Computed values

A (041) slab of orthorhombic Mn3Al2B2 (manganese aluminum boride) (No. 65) was studied in r²SCAN, where its E_surf equals 1.89 J m⁻².
The (11-26) surface of BiHgO3 (R-3c) was studied in r²SCAN, where its E_surf equals 0.42 J m⁻².
A (001) slab of monoclinic Sc7In8VSe16 (scandium indium vanadium selenide) (No. 12) was studied in r²SCAN, where its E_surf equals 0.11 J m⁻².
The (021) surface of Ag16In15AsSe16S16 (C2) was studied in r²SCAN, where its E_surf equals 0.38 J m⁻².